formula & case & functional & remark & result \\
\hline
amorphous Si$_{2}$N$_{2}$O (1.7 NH$_{2}$/nm², 3.4 OH/nm², 3.4 NH/nm²) & reaction O-H* + MoCl5 → O-MoCl4* + HCl at a full inhibitor layer of (dimethylamino)trimethylsilane (bound by SiMe3(NMe2) + H* → SiC3H9* + C2H7N; 2.5 per nm²), less one molecule per cell,, 1.18 nm² cell, gas at 10 Pa & transition-state theory on r2SCAN+rVV10 & not checked against measurements; its edge-sharing tetrahedra may be unusually reactive; one patch of a glass that a learned potential made; the slab has a lower form; with estimated vibrations & Arrhenius activation energy for desorption of the gaseous product at 400 °C 0.30 eV; log10 A (s⁻¹) for desorption of the gaseous product at 400 °C 12.8; log10 of the rate coefficient for desorption of the gaseous product in s⁻¹ at 400 °C 10.6 \\
amorphous Ta2O5 with 4.7 OH per nm² & reaction O-H* + Hf(NMe2)4 → O-Hf(NMe2)3* + HNMe2 (Hf(NMe2)4 = tetrakis(dimethylamido)hafnium) at a full inhibitor layer of trimethoxy(propyl)silane (bound by Si(nPr)(OMe)3 + H* → SiC5H13O2* + CH4O; 1.6 per nm²), less one molecule per cell,, 1.27 nm² cell, gas at 10 Pa & transition-state theory on r2SCAN+rVV10 & not checked against measurements; one patch of a glass that a learned potential made; the slab has a lower form; with estimated vibrations & Arrhenius activation energy for desorption of the gaseous product at 250 °C 0.70 eV; log10 A (s⁻¹) for desorption of the gaseous product at 250 °C 18.3; log10 of the rate coefficient for desorption of the gaseous product in s⁻¹ at 250 °C 11.5 \\
amorphous SiO$_{2}$ surface bearing 4.1 OH groups per nm² & reaction [C5H13O2Si]* + Ru(chd)(CO)3 → [C5H13O2Si]Ru(chd)(CO)2* + CO (Ru(chd)(CO)3 = tricarbonyl(1,3-cyclohexadiene)ruthenium) at a full inhibitor layer of trimethoxy(propyl)silane (bound by Si(nPr)(OMe)3 + H* → SiC5H13O2* + CH4O; 2.8 per nm²), 1.45 nm² cell, gas at 10 Pa & transition-state theory on r2SCAN+rVV10 & not checked against measurements; one patch of a glass that a learned potential made; the slab has a lower form; with estimated vibrations & Arrhenius activation energy for desorption of the gaseous product at 250 °C 0.10 eV; log10 A (s⁻¹) for desorption of the gaseous product at 250 °C 12.0; log10 of the rate coefficient for desorption of the gaseous product in s⁻¹ at 250 °C 11.1 \\
bare tungsten(110) & reaction C3H9Si* + H2O → C3H10OSi + H* at a full inhibitor layer of chlorotrimethylsilane (bound by SiMe3Cl → SiC3H9* + Cl*; 2.0 per nm²), 1.48 nm² cell, gas at 10 Pa & transition-state theory on r2SCAN+rVV10 & this method missed its lab check on layers' densities and losses; with estimated vibrations & Arrhenius activation energy for desorption of the gaseous product at 250 °C 1.22 eV; log10 A (s⁻¹) for desorption of the gaseous product at 250 °C 20.7; log10 of the rate coefficient for desorption of the gaseous product in s⁻¹ at 250 °C 8.9 \\
bare C54-TiSi2(001) & reaction [C4H10O3P]H* + Hf(NMe2)4 → [C4H10O3P]Hf(NMe2)3* + HNMe2 (Hf(NMe2)4 = tetrakis(dimethylamido)hafnium) at a full inhibitor layer of butylphosphonic acid (bound by BuPO3H2 → PC4H10O3* + H*; 3.8 per nm²), 1.57 nm² cell, gas at 10 Pa & transition-state theory on r2SCAN+rVV10 & not checked against measurements; other bonds change too; the slab has a lower form; with estimated vibrations & Arrhenius activation energy for desorption of the gaseous product at 250 °C 0.90 eV; log10 A (s⁻¹) for desorption of the gaseous product at 250 °C 18.6; log10 of the rate coefficient for desorption of the gaseous product in s⁻¹ at 250 °C 9.9 \\
OH-terminated wz-CoO(0001), 5.7 bridge-bonded OH per nm², a model for cobalt's native oxide & reaction OH* + BuPO3H2 → O2P(OH)Bu* + H2O (BuPO3H2 = butylphosphonic acid), 1.40 nm² cell, gas at 10 Pa & transition-state theory on HSE06-D3(BJ)//r2SCAN+rVV10 & not checked against measurements; an upper limit; with estimated vibrations & Arrhenius activation energy for desorption of the gaseous product at 250 °C 1.23 eV; log10 of the rate coefficient for desorption of the gaseous product in s⁻¹ at 250 °C 4.1 \\
amorphous Al$_{2}$O$_{3}$ surface bearing 7.2 OH groups per nm² & reaction [C2H3O2]* + Mo(cht)(CO)3 → [C2H3O2]Mo(cht)(CO)2* + CO (Mo(cht)(CO)3 = tricarbonyl(cycloheptatriene)molybdenum) at a full inhibitor layer of acetic acid (bound by AcOH + OH* → C2H3O2* + H2O; 5.4 per nm²), 1.11 nm² cell, gas at 10 Pa & transition-state theory on rev-vdW-DF2//r2SCAN+rVV10 & not checked against measurements; one patch of a glass that a learned potential made; the reference layer relaxed to a lower form; the slab has a lower form; with estimated vibrations & Arrhenius activation energy for desorption of the gaseous product at 250 °C 0.21 eV; log10 of the rate coefficient for desorption of the gaseous product in s⁻¹ at 250 °C 12.3 \\
amorphous HfO$_{2}$ surface bearing 6.7 OH groups per nm² & reaction [C6H13S]* + HfCl4 → Cl* + [C6H13S]HfCl3 at a full inhibitor layer of hexanethiol (bound by HexSH + OH* → C6H13S* + H2O; 4.2 per nm²), 1.19 nm² cell, gas at 10 Pa & transition-state theory on r2SCAN+rVV10 & not checked against measurements; in the adsorbed product the ligand only bridges to the surface; one patch of a glass that a learned potential made; other bonds change too; the separated products may be too high; with estimated vibrations & Arrhenius activation energy for desorption of the gaseous product at 250 °C 0.93 eV; log10 A (s⁻¹) for desorption of the gaseous product at 250 °C 20.5; log10 of the rate coefficient for desorption of the gaseous product in s⁻¹ at 250 °C 11.6 \\
beta-Si$_{3}$N$_{4}$ (0001) with 6.0 OH and 6.0 NH groups per nm² & reaction O-H* + Hf(NO3)4 → O-Hf(NO3)3* + HNO3, 1.50 nm² cell, gas at 10 Pa & transition-state theory on ωB97M-V//r2SCAN+rVV10 & not checked against measurements; the slab has a lower form & Arrhenius activation energy for desorption of the gaseous product at 250 °C 0.75 eV; log10 of the rate coefficient for desorption of the gaseous product in s⁻¹ at 250 °C 11.9 \\
amorphous MoO3 with 4.1 OH per nm² (a model of molybdenum's native oxide) & reaction O-H* + Hf(NMe2)4 → O-Hf(NMe2)3* + HNMe2 (Hf(NMe2)4 = tetrakis(dimethylamido)hafnium) at a full inhibitor layer of ethanol (bound by EtOH + OH* → C2H5O* + H2O; 3.4 per nm²), less one molecule per cell,, 1.46 nm² cell, gas at 10 Pa & transition-state theory on rev-vdW-DF2//r2SCAN+rVV10 & not checked against measurements; may be too low, as electrons probably enter the slab's coarsely sampled conduction band; one patch of a glass that a learned potential made; with estimated vibrations & Arrhenius activation energy for desorption of the gaseous product at 250 °C 0.88 eV; log10 of the rate coefficient for desorption of the gaseous product in s⁻¹ at 250 °C 10.3 \\
4H-SiC(0001), with one OH on each top Si atom & reaction O-H* + MoCl5 → O-MoCl4* + HCl, 0.98 nm² cell, gas at 10 Pa & transition-state theory on r2SCAN+rVV10 & not checked against measurements; on the hexagonally stacked one of this polytype's two terraces & Arrhenius activation energy for desorption of the gaseous product at 250 °C 0.25 eV; log10 A (s⁻¹) for desorption of the gaseous product at 250 °C 14.3; log10 of the rate coefficient for desorption of the gaseous product in s⁻¹ at 250 °C 11.9 \\
hydroxylated m-ZrO$_{2}$(-111) with 4.5 bridging OH/nm² & reaction C4H9O2* + H2O → C4H10O2 + OH* at a full inhibitor layer of butanal (bound by butanal + H* → C4H9O*; 3.0 per nm²), 1.33 nm² cell, gas at 10 Pa & transition-state theory on r2SCAN+rVV10 & this method missed its lab check on layers' densities and losses & Arrhenius activation energy for desorption of the gaseous product at 250 °C 1.47 eV; log10 A (s⁻¹) for desorption of the gaseous product at 250 °C 18.8; log10 of the rate coefficient for desorption of the gaseous product in s⁻¹ at 250 °C 4.7 \\
bare ruthenium(0001) & reaction [C2H2N3]H* + HfCp(NMe2)3 → [C2H2N3]Hf(C5H5)(NMe2)2* + HNMe2 (HfCp(NMe2)3 = (cyclopentadienyl)tris(dimethylamido)hafnium) at a full inhibitor layer of 1,2,4-triazole (bound by triazole → C2H3N3*; 3.8 per nm²), less one molecule per cell,, 1.57 nm² cell, gas at 10 Pa & transition-state theory on rev-vdW-DF2//r2SCAN+rVV10 & not checked against measurements; the separated products may be too high; with estimated vibrations & Arrhenius activation energy for desorption of the gaseous product at 250 °C 1.04 eV; log10 of the rate coefficient for desorption of the gaseous product in s⁻¹ at 250 °C 8.9 \\
AlN(0001) slab in which three of every four top aluminum atoms carry NH$_{2}$ and the fourth carries NH$_{3}$ & reaction RuCpEt(CO)2 → Ru(C5H5)Et(CO)* + CO (RuCpEt(CO)2 = dicarbonyl(cyclopentadienyl)(ethyl)ruthenium), 1.00 nm² cell, gas at 10 Pa & transition-state theory on rev-vdW-DF2//r2SCAN+rVV10 & not checked against measurements; the polar slab has an unscreened field & Arrhenius activation energy for desorption of the gaseous product at 250 °C 0.09 eV; log10 of the rate coefficient for desorption of the gaseous product in s⁻¹ at 250 °C 12.7 \\
pristine TiN(100) & reaction [C2H2N3]* + Ru(tmm)(CO)3 → [C2H2N3]Ru(tmm)(CO)2* + CO (Ru(tmm)(CO)3 = tricarbonyl(trimethylenemethane)ruthenium) at a full inhibitor layer of 1,2,4-triazole (bound by triazole → C2H2N3* + ½ H2; 5.6 per nm²), 1.78 nm² cell, gas at 10 Pa & transition-state theory on optB88-vdW//r2SCAN+rVV10 & not checked against measurements; with estimated vibrations & Arrhenius activation energy for desorption of the gaseous product at 250 °C 0.33 eV; log10 of the rate coefficient for desorption of the gaseous product in s⁻¹ at 250 °C 12.6 \\
amorphous TiO$_{2}$ surface bearing 4.1 OH groups per nm² & reaction Ru(tmm)(CO)3 → Ru(tmm)(CO)2* + CO (Ru(tmm)(CO)3 = tricarbonyl(trimethylenemethane)ruthenium) at a full inhibitor layer of 3-hexyne (bound by hexyne + H* → C6H11*; 2.7 per nm²), 1.46 nm² cell, gas at 10 Pa & transition-state theory on optB88-vdW//r2SCAN+rVV10 & not checked against measurements; one patch of a glass that a learned potential made; with estimated vibrations & Arrhenius activation energy for desorption of the gaseous product at 250 °C 0.32 eV; log10 of the rate coefficient for desorption of the gaseous product in s⁻¹ at 250 °C 11.3 \\